* Rh3NiB2 in C2/m, neutral B vacancy (6-fold site), 36-atom cell: PBEsol electronic DOS in a window of about ±0.4 eV centered on the Fermi energy 0.724 states/eV per atom
* Mo₂NbSe₄Te₂, neutral Te vacancy in a sheet, 27-site supercell: HSE06 electronic DOS in a window of about ±0.4 eV centered on the Fermi energy 0.289 states/eV per atom
* TiRuAl5 in P4/mmm: LDA electronic DOS in a window of about ±0.4 eV centered on the Fermi energy 0.445 states/eV per atom
* molybdenum gallium carbide Mo₂Ga₂C in P6₃/mmc, hexagonal, Pd incorporated on the Mo sublattice, 1/16 substitution: r2SCAN+SOC electronic DOS in a window of about ±0.4 eV centered on the Fermi energy 0.358 states/eV per atom
* intermetallic Pd₈AuIn₂ in C2/m, monoclinic: SG4 electronic DOS in a window of about ±0.4 eV centered on the Fermi energy 0.688 states/eV per atom
* intermetallic Co₅NiAg₂ in Cm, monoclinic, In incorporated on the Ag sublattice (next to 2 Ag and 11 Co), 1/6 substitution: r2SCAN electronic DOS in a window of about ±0.4 eV centered on the Fermi energy 0.881 states/eV per atom, near-EF spin polarization -69.07 %, net spin magnetic moment per cell 29.19 Bohr magnetons, maximum local spin moment 1.964 Bohr magnetons
* iron nickel boride Fe₂NiB₂ in P4/mbm, tetragonal: HSE06 electronic DOS in a window of about ±0.4 eV centered on the Fermi energy 0.246 states/eV per atom, near-EF spin polarization -30.42 %, maximum local spin moment 2.698 Bohr magnetons
* potassium cadmium arsenide KCd₄As₃ in R-3m, rhombohedral: sX-LDA electronic DOS in a window of about ±0.4 eV centered on the Fermi energy 0.059 states/eV per atom
* ordered W₀.₅Mo₄.₅Ge₃ in C2, monoclinic: PBEsol electronic DOS in a window of about ±0.4 eV centered on the Fermi energy 0.681 states/eV per atom
* palladium nickel selenide Pd₃NiSe₄ in P4₂/m, tetragonal, Sb incorporated on the Pd sublattice (site 1 of 2), 1/12 substitution: HSE06 electronic DOS in a window of about ±0.4 eV centered on the Fermi energy 0.167 states/eV per atom
* molybdenum indium gallium oxide Mo₂InGaO₈ in Imm2, orthorhombic: BEEF-vdW electronic DOS in a window of about ±0.4 eV centered on the Fermi energy 0.319 states/eV per atom, near-EF spin polarization 57.02 %, maximum local spin moment 1.181 Bohr magnetons
* intermetallic NiCu₂Al in P4/mmm, tetragonal: HISS electronic DOS in a window of about ±0.4 eV centered on the Fermi energy 0.307 states/eV per atom